scandium bismuth telluride Sc3BiTe2 (Immm), (001) face, 12.4 Å film by HSE12s => computed band gap 0.00 eV
Sr3SSe2 (P-3m1), neutral S interstitial, 24-atom cell, from the pure elements by PET-OMAD-S+D3(BJ) (machine-learned potential) => formation energy 1.19 eV